CaB$_{2}$TiO$_{6}$ (space group R$\bar{3}$c) (in the unit cell of CaB$_{2}$HfO$_{6}$) was studied in MACE-MPA-0 (machine-learned potential), where its wavenumber of the lowest-lying optical phonon at the Brillouin zone centre (negative if imaginary) equals 48.59 cm⁻¹. Within HSE06, HfWGa (space group Imma) is found to have an average volume per atom of 17.4 Å3/atom. Within Stillinger-Weber (force field), ordered ZnS$_{0.8}$Te$_{0.2}$ (space group I$\bar{4}$m2) is found to have a wavenumber of the lowest-lying optical phonon at the Brillouin zone centre (negative if imaginary) of 52.08 cm⁻¹. Within PBEsol, BeOsPb (space group I4mm) is found to have a Voigt–Reuss–Hill shear modulus of 84.74 GPa, a Hill Young's modulus E$_{H}$ of 210.2 GPa, a C$_{11}$ of 297.0 GPa, a C$_{12}$ of 104.4 GPa, a C$_{13}$ of 53.36 GPa and a C$_{33}$ of 222.7 GPa. NbVMn2 (space group Fm-3m) was studied in PBEsol, where its electronic density of states near the Fermi level (within about 0.2 eV) equals 0.387 states/eV per atom, its Voigt–Reuss–Hill shear modulus equals 108.0 GPa, its Hill Young's modulus E$_{H}$ equals 283.0 GPa, its C$_{11}$ equals 485.1 GPa, its C$_{12}$ equals 130.4 GPa and its C$_{44}$ equals 76.59 GPa. Within LDA, Na$_{2}$PtS$_{2}$ (space group Immm) is found to have an average volume per atom of 18.8 Å3/atom. Within HSE06, Bi2CeLi3 (space group P-3m1) (+0.75% (10-10) biaxial strain) is found to have a highest spin moment of any atom of 0.994 μ_B, an energy difference ΔE with respect to the unstrained lattice of 0.264 meV/atom and a half-trace of the in-plane stress tensor (compression negative) of 0.643 GPa. Within r2SCAN, wolframite-type scandium orthotantalate (+1.5% biaxial strain parallel to (010)) is found to have an average volume per atom of 11.8 Å3/atom. Cu$_{2}$HgTiSe$_{2}$Te$_{2}$ (space group Fmm2) was studied in HSE06, where its computed bandgap energy equals 0.71 eV. Within HISS, MgBeHg$_{2}$S$_{4}$ (space group I$\bar{4}$2m) is found to have an electron effective mass m* of 0.21 m₀. ordered LiGaS$_{0.5}$Se$_{1.5}$ (space group C2) was studied in HSEsol, where its computed smallest direct gap equals 3.401 eV and its hole eff. mass (directional harmonic avg.) equals 0.480 m₀. Within rVV10, HfZr3Se6Te2 (space group P3m1) (-1.5% biaxial strain in the (0001) plane) is found to have an average volume per atom of 26.7 Å3/atom.